TaMnIrGa (#216) by r²SCAN + spin-orbit coupling -> energy separation between the VBM and the split-off band 0.039 eV, SOC-induced valence-band spin splitting 0.00 meV, spin-splitting energy ΔE (CB) 0.00 meV
LiCu3ZrSe4 (P-43m) by r²SCAN + spin-orbit coupling -> energy separation between the VBM and the split-off band 0.032 eV, SOC-induced valence-band spin splitting 0.00 meV, spin-splitting energy ΔE (CB) 0.00 meV
Cs₂PtF₆ (cesium hexafluoroplatinate(IV)) (#164) by r²SCAN + spin-orbit coupling -> energy separation between the VBM and the split-off band 0.68 eV, SOC-induced valence-band spin splitting 0.00 meV, valence-band spin-splitting coefficient α 0.00 eV Å, spin-splitting energy ΔE (CB) 0.00 meV, spin-splitting parameter α of the conduction band 0.00 eV Å
Na3Y2ScSe6 (C2/m) by r²SCAN + spin-orbit coupling -> energy separation between the VBM and the split-off band 0.41 eV, SOC-induced valence-band spin splitting 0.00 meV, valence-band spin-splitting coefficient α 0.00 eV Å, spin-splitting energy ΔE (CB) 0.00 meV, spin-splitting parameter α of the conduction band 0.00 eV Å
KNbO3 (Pm-3m) by r²SCAN + spin-orbit coupling -> energy separation between the VBM and the split-off band 0.019 eV, SOC-induced valence-band spin splitting 0.00 meV, valence-band spin-splitting coefficient α 0.00 eV Å, conduction-band split-off energy 0.12 eV, spin-splitting energy ΔE (CB) 0.00 meV
4H-zinc(II) selenide (#186) by r²SCAN + spin-orbit coupling -> energy separation between the VBM and the split-off band 0.37 eV, SOC-induced valence-band spin splitting 0.00 meV, spin-splitting energy ΔE (CB) 0.00 meV
CuAuAl2Te4 (I-4) by r²SCAN + spin-orbit coupling -> energy separation between the VBM and the split-off band 0.47 eV, SOC-induced valence-band spin splitting 0.00 meV, valence-band spin-splitting coefficient α 0.17 eV Å, spin-splitting energy ΔE (CB) 0.00 meV, spin-splitting parameter α of the conduction band 0.08 eV Å
CaCd₂Sb₂ (#164) by r²SCAN + spin-orbit coupling -> energy separation between the VBM and the split-off band 0.61 eV, SOC-induced valence-band spin splitting 0.00 meV, valence-band spin-splitting coefficient α 0.00 eV Å, spin-splitting energy ΔE (CB) 0.00 meV, spin-splitting parameter α of the conduction band 0.00 eV Å
CsCl-type ammonium fluoride by r²SCAN + spin-orbit coupling -> energy separation between the VBM and the split-off band 0.058 eV, SOC-induced valence-band spin splitting 0.00 meV, spin-splitting energy ΔE (CB) 0.00 meV
Li₂MgCdAs₂ (#115) by r²SCAN + spin-orbit coupling -> energy separation between the VBM and the split-off band 0.27 eV, SOC-induced valence-band spin splitting 0.00 meV, spin-splitting energy ΔE (CB) 0.00 meV
FrLuSe2 (R-3m) by r²SCAN + spin-orbit coupling -> energy separation between the VBM and the split-off band 0.48 eV, SOC-induced valence-band spin splitting 0.00 meV, valence-band spin-splitting coefficient α 0.00 eV Å, spin-splitting energy ΔE (CB) 0.00 meV, spin-splitting parameter α of the conduction band 0.00 eV Å
K2HfSe3 (C2/m) by r²SCAN + spin-orbit coupling -> energy separation between the VBM and the split-off band 0.44 eV, SOC-induced valence-band spin splitting 0.00 meV, valence-band spin-splitting coefficient α 0.00 eV Å, spin-splitting energy ΔE (CB) 0.00 meV, spin-splitting parameter α of the conduction band 0.00 eV Å